PBEsol predicts that Ag2MnCoO4 (No. 164) (1/1 SL) has an average volume per atom of 10.9 Å³ per atom.
PBE+D3(BJ) predicts that ordered W0.5Mo0.5SeS (No. 156) (4/4 SL) has a hole effective mass (harmonic mean over directions) of 0.759 m₀.
PBE+D3(BJ) gives a 2D form of SbNbC2 (double layer, interlayer rotation 180°, Sb–Sb eclipsed across the interface) (remark: doubtful) an E_vac − E_VBM of 5.62 eV.
PBEsol predicts that Co2NiIrAl4 (No. 123) (1/1 SL) (remark: doubtful) has a net spin moment of 0.01 μ_B/atom.
PET-OMat-S (machine-learned potential) gives ordered Hf0.5Zr0.5N (No. 12) a ΔH_f of -1.82 eV/atom.
vdW-DF2 predicts that a 2D form of ordered In0.5Ga0.5S0.5Se0.5 (untwisted bilayer, S facing a hollow of the other layer) (remark: doubtful) has an E_vac − E_VBM of 5.58 eV.
HSE06 gives a sheet of Bi2SeTe2 (two layers, parallel, Te over Bi) a conduction band minimum below the vacuum level of 4.43 eV.
PBE gives layered hexagonal aluminum nitride a hole effective mass (harmonic mean over directions) of 0.518 m₀.
PBE predicts that MoNiCuIr (No. 47) has an average volume per atom of 13.3 Å³ per atom.
PBE predicts that Co3Ge2 (P-6m2) has a net spin moment of 0.39 μ_B/atom.
WC gives Li4ZnFeO4 (No. 164) (1/1 SL) a net spin moment of 0.40 μ_B/atom.
PBEsol gives K2CdPbPSb (No. 6) (1/1 SL) (remark: doubtful: it includes the strain energy of another functional's geometry) a ΔH_f of -0.23 eV/atom.
PBEsol predicts that ordered In0.5Ga0.5P0.5Sb0.25As0.25 (No. 156) (2/2 SL) has a mass density of 5.123 g/cm3, an average nearest-neighbour interatomic distance of 2.493 Å, a unit cell dimension a of 4.136 Å, a cell parameter along the c axis of 27.46 Å, an average bond length from As to its 4 closest atoms of 2.547 Å and an average bond length from Sb to its 4 closest atoms of 2.669 Å.
PBE gives CrFeCN (P3m1) (4 + 4 superlattice) a net spin moment of 0.74 μ_B/atom.
PBEsol predicts that ordered In0.25Ga0.5Al0.25As (No. 6) has an average bond length from As to its 4 closest atoms of 2.502 Å.
r2SCAN gives GaAlO3 (No. 8) a hole effective mass (harmonic mean over directions) of 3.617 m₀.